Computed values

ZrCu₄Al (F4̄3m) was studied in optB88-vdW, where its density of states within about 0.4 eV of the Fermi energy equals 0.585 states/eV per atom. the (101̄1) NiCu surface (R3̄m) (6.4 Å thick layer) was studied in HSE, where its work function φ equals 4.21 eV. the (100) V₃Mo surface (Immm) (9.0 Å thick layer) was studied in r2SCAN+rVV10, where its density of states within about 0.2 eV of the Fermi energy equals 1.385 states/eV per atom. Hf3S3Se2Te (Cm) was studied in rev-vdW-DF2, where its mean atomic volume equals 24.5 A^3/atom. the (010) La₂IrPd surface (Amm2) (5.9 Å thick layer) was studied in PET-MAD-S 1.6 (machine-learned potential), where its surface energy γ equals 1.21 J/m^2. Within HSE, a Gd-for-Nb substitution (Gd_Nb) in A15 Nb₃Ge (Pm3̄n) (1 in every 24 substituted) (remark: doubtful: the cell isn't fully relaxed) is found to have a density of states within about 0.4 eV of the Fermi energy of 0.770 states/eV per atom, a spin polarisation near the Fermi level of -3.20 %, a net μ_spin per cell of 12.05 μ_B and a max. atomic spin moment ms of 7.321 μ_B. Within GGA-PBEsol, the (10-10) surface of Rb3K2AgSb2 (R-3m) (8.7 Å film) is found to have a surface energy γ of 0.35 J/m^2. The (10-10) surface of CuS2 (R-3m) (8.4 Å film) was studied in SOGGA (remark: doubtful: it includes the strain energy of another functional's geometry), where its surface energy γ equals 0.47 J/m^2. Pt substituting for Pd in Ti3Pd (Pm-3n) (1 in 8) was studied in HSE, where its substitutional energy equals -1.35 eV. the (112̄0) TaMo₅ surface (P3̄m1) (8.9 Å thick layer) was studied in GGA-PBEsol, where its surface energy γ equals 3.11 J/m^2. A Ru-for-Mn substitution (Ru_Mn) in Mn₃Pt (Pm3̄m) (with 4.17% ruthenium) was studied in r²SCAN (remark: doubtful), where its density of states within about 0.4 eV of the Fermi energy equals 0.945 states/eV per atom, its spin polarisation near the Fermi level equals 13.06 % and its max. atomic spin moment ms equals 3.488 μ_B. CuMoO4-III (P-1) was studied in PBE0 (remark: not the ground state), where its calculated maximum gap around the Fermi energy equals 3.480 eV, its calculated gap between the highest occupied and lowest unoccupied levels equals 3.480 eV and its max. atomic spin moment ms equals 0.771 μ_B.